Calculated properties

Formula & Space group & System & Functional & Remark & Result \\
\hline
hydroxylated α-Al₂O₃(0001) (15.3 bridging OH/nm²) & - & band of the O-H stretch of OH bonded to two Al (the higher in wavenumber of 2 such; 3 modes per cell) at the reacting site before the step O-H* + SiCl4 → O-SiCl3* + HCl, lateral cell size 1.4 nm² & r2SCAN+rVV10 & - & bond length averaged over the stretching bonds 0.957 Å; Cartesian force constant of the bonded pair projected onto the bond axis 51.1 eV/Å² \\
4H-SiC & - & carbon–carbon defect pair (C_Si–C_Si), 4H polytype, charge +2, C1 symmetry, local vibrational mode: the 2nd highest of 4 found about its light atoms & r²SCAN & the structure may be metastable in r2SCAN; the structure changed as it relaxed; further local modes may be missing; may lie within the host's longitudinal optical band & harmonic vibrational frequency shift on substituting ¹³C for both ¹²C atoms of the defect -20.6 cm-1 \\
anion-substituted rock-salt Al₀.₇₅Sc₀.₂₅N with O on 6.25% of the anion sublattice and compensating vacancies on 2.08% of the cation sublattice & - & fully relaxed Al₃₅Sc₁₂N₄₅O₃ supercell, one special quasi-random structure & LDA & the same calculation in r2SCAN+rVV10 missed its lab check & ΔE vs. wurtzite (B4) 52.1 meV per formula unit \\
non-crystalline In–Ga–Zn oxide with [In]:[Ga]:[Zn] = 2:1:2 & - & O atom (bonded to 3 Zn; 3.48 Å from the defect) at an O vacancy holding two H (charge 0; as two H on metals; the missing O was bonded to 2 In and 2 Zn; nearest metals In at 2.2 Å, In at 2.2 Å, Zn at 2.6 Å, Zn at 3.1 Å and In at 3.7 Å) & r²SCAN & such values missed their lab check; a learned potential made the glass & oxygen-17 quadrupolar coupling C_Q 4.62 MHz; EFG tensor asymmetry 0.48 \\
SiCl₃SiClSiCl₃ + Cl⁺ + 2e⁻ channel in the electron ionization of gas-phase Si₃Cl₈ & - & parent molecule: octachlorotrisilane & r2SCAN-D4//ωB97X-D3(BJ) & not checked against measurements & thermochemical threshold at 0 K 17.40 eV \\
Li adatom on free-standing single-layer 1H-MoS₂ with a 21.8° tilt boundary of 5- and 7-fold rings containing S-S bonds & - & adsorbed state, 120-atom supercell of the sheet & r2SCAN+rVV10 & the cell has a second, opposite boundary; the spin state depends on the k-mesh & highest occupied level relative to vacuum on the atom side -5.21 eV; lowest unoccupied level relative to vacuum on the atom side -5.14 eV \\
amorphous indium zinc oxide with an atomic In:Zn ratio of 1:1 & - & O atom (bonded to 4 Zn at 1.91 to 2.03 Å), defect-free, melt-quenched sample 1 & HSE06 on r2SCAN geometries & such values missed their lab check; a learned potential made the glass & oxygen-17 quadrupolar coupling C_Q 1.17 MHz \\
the gas-phase dissociation SiF2(SMe)⁻ → SiF2 + SMe⁻ & - & - & ωB97M-V//ωB97X-D3(BJ) & not checked against measurements & ΔE_diss(0 K) 2.00 eV \\
removal of one chlorine atom from an isolated InCl(OH₂) molecule to leave In(OH₂) & - & - & PBE0-D3(BJ)//ωB97X-D3(BJ) & not checked against measurements & energy required to break the bond at T = 0 K 4.59 eV \\
dissociation of adsorbed CCCCC into adsorbed CCCC and adsorbed atomic carbon on the Si-terminated (111) surface of C54 TiSi₂ & - & - & harmonic transition-state theory on optB88-vdW//rev-vdW-DF2 & the same calculation in rev-vdW-DF2 missed its lab check on barriers; the surface itself rearranges; the barrier may be too low, as DFT didn't follow the whole path & log10 k_f(200 °C) in s⁻¹ -0.9; log10 k_f(300 °C) in s⁻¹ 1.6; log10 k_f(400 °C) in s⁻¹ 3.3; log10 of the reverse reaction rate per site in s⁻¹ at unit coverages and 300 °C 3.8 \\
(001)Si/Si₄O₅N₂ structure & - & Si atom (bonded to 1 O at 1.64 Å and 3 Si at 2.30 to 2.38 Å; 3.7 Å from the defect's centre; 2.4 Å into the Si from the interface) at an N vacancy (charge +1; 1.0 Å into the amorphous Si4O5N2 from the interface) in a stack & PBEsol ΔSCF on HSE06 geometries & atoms' shifts narrowly missed their lab check; one small model of the interface; atoms move off their sites; the frozen core made Si's shifts 12% too large in test molecules & Si 2p binding energy shift with respect to the same atom without the defect 0.41 eV; Si 2p core-level shift in the initial-state approximation, with respect to the same atom in the absence of the defect 0.57 eV; Si 2p ΔBE, final-state part (with defect minus without, same atom) -0.16 eV \\
Ge-I & - & nitrogen–tin defect pair (N_Ge–Sn_Ge), at the measured lattice, charge +1, atom: Sn with 1 N at 2.29 Å and 3 Ge at 2.63 to 2.64 Å, part of the defect & HSE06 ΔSCF on r2SCAN geometries & such values missed their lab check, which had only other elements; one k-point can split like atoms by about 0.3 eV & Sn 3d core-level shift with respect to Sn_Ge in the 0 charge state 0.86 eV \\
hcp Ru(10-10) under a thin melt-quenched SiO2 layer & - & layer of 39 atoms per nm², mean of 2 samples, cut with its top layer 0.78 Å above the next, 92 Å² surface cell & r²SCAN & a learned potential made the layer & average Ru–O bond length between deposited atoms and the substrate 2.23 Å; average Ru–Si bond length between deposited atoms and the substrate 2.65 Å \\
outward hopping of atomic H at the Cu(111) facet & - & H coverage 15.8 nm⁻² (8 per cell), least strongly bound atom, lowest-energy site at depth 2.15–4.3 Å → lowest-energy subsurface site at depth ≤ 2.15 Å, others stay on the surface & RPBE on rescaled rev-vdW-DF2 geometries & not checked against measurements; the saddle leads to a state with another adatom moved & overall ΔE‡ (no ZPE correction) 0.18 eV \\
hydrolytic Si–N scission by H₃O⁺(aq) in SiH₂(NH₂)-NHSiH₃ (H-rich nitride/polysilazane cluster model) & - & microsolvated by 3 extra waters, 1 mol/L etchant, associative route & ωB97M-V/C-PCM//B3LYP-D4 & this method missed its lab check; no saddle was found, so a constrained structure stands in for it & ΔG‡(TS1) vs. separated reactants (Si–O formation, 25 °C) -1.1 kJ/mol; ΔG(TS4) vs. separated reactants (Si–N cleavage, 25 °C) -28.4 kJ/mol \\
the gas-phase dissociation IrFCl3⁻ → IrFCl2⁻ + Cl & - & - & ωB97M-V//ωB97X-D3(BJ) & not checked against measurements & ΔE_diss(0 K) 3.55 eV \\
clean Pt(111) surface & - & one impact of a neutral 6.8 eV Xe atom, impact at 45° to the surface normal on a slab at 0 K, incoming line at perpendicular distances of 1.69 and 0.41 Å from two uppermost Pt atoms, depth positive below the highest host atom and negative above & r2SCAN molecular dynamics & one trajectory, not a mean & E_kin of the projectile at 1.3 fs 6.86 eV; E_kin of the projectile at 24 fs 6.91 eV; E_kin of the projectile at 44.4 fs 6.92 eV; E_kin of the projectile at 64.8 fs 6.82 eV; E_kin of the projectile at 85.6 fs 6.13 eV; E_kin of the projectile at 104 fs 4.36 eV \\
CuTi₂ & No. 139 & r²SCAN geometry & r2SCAN + Boltzmann transport with a constant mean free path & this method missed its lab check & ordinary Hall coefficient R_0 at 295 K in a weak field parallel to a (negative for electron-like carriers) 5.47 ×10⁻¹⁰ m³/C; ordinary Hall coefficient R_0 in the low-field limit (T = 295 K, H ∥ c, negative for electrons) 1.34 ×10⁻¹⁰ m³/C; direction-averaged initial slope dρ_H/dB of the ordinary Hall resistivity at 295 K (negative if electron-like) 4.09 ×10⁻¹⁰ m³/C \\
gaseous TaF2(OH) & - & name: difluoro(hydroxo)tantalum & ωB97M-V//ωB97X-D3(BJ) & not checked against measurements; spin-contaminated & VDE of the anion 1.00 eV \\
polar orthorhombic (Pca21) Hf0.5Zr0.5O2 with Ge on 3.12% of the cation sites & - & stress-free, one quasi-random Zr16Hf15GeO64 cell & r2SCAN+rVV10 & - & Ge effective coordination number 5.7; mean bond length of germanium atoms 1.932 Å; Hf effective coordination number 6.7; mean bond length of hafnium atoms 2.129 Å; Zr effective coordination number 6.7; mean bond length of zirconium atoms 2.141 Å \\
O vacancy near the interface in Hf₀.₅Zr₀.₅O₂/SiO₂/Si(001) & - & 0.1 Å into the amorphous Hf0.5Zr0.5O2 from interface 2, the first interface of SiO2 with Hf0.5Zr0.5O2, total charge +1, reaction: H in the O vacancy → the vacancy + H on a nearby anion & r2SCAN + transition-state theory with a kT/h prefactor & one path at one site in one model; the products have a lower arrangement; not checked against measurements & common logarithm of the zero-point-corrected back-reaction rate in s⁻¹ at 125 °C 8.2; common logarithm of the zero-point-corrected back-reaction rate in s⁻¹ at 400 °C 10.4 \\
F occupying the oxygen site in a-In₂O₃ & - & O site, host d(O–In) = 2.12, 2.12, 2.18, 2.25 Å, E_F = E_CBM, μ = ½E(F₂) and ½E(O₂) & HSE06 & a learned potential made the glass; not checked against measurements; one site in one model; the ion has left its site, so it's more like an interstitial near a neutral vacancy & E_form, charge state -1 1.69 eV \\
the gas-phase dissociation WH2Cl3 → WHCl3 + H & - & - & ωB97M-V//ωB97X-D3(BJ) & not checked against measurements; a structure keeps a stray imaginary mode & energy required to break the bond at T = 0 K 2.13 eV \\
the reaction Al(CH3CH(CH2)CH3)2(CH2CHCH2)* → Al(CH3CH(CH2)CH3)2* + CH2CHCH2* on Al/Ni-terminated NiAl(110) & - & - & harmonic transition-state theory on r2SCAN+rVV10//rev-vdW-DF2 & the same calculation in rev-vdW-DF2 missed its lab check on barriers & log10 k_f(200 °C) in s⁻¹ 10.7; log10 k_f(300 °C) in s⁻¹ 11.0; log10 k_f(400 °C) in s⁻¹ 11.2; log10 of the reverse reaction rate per site in s⁻¹ at unit coverages and 300 °C 7.7; log10 of the reaction probability per gas-surface collision at 300 °C 0.0 \\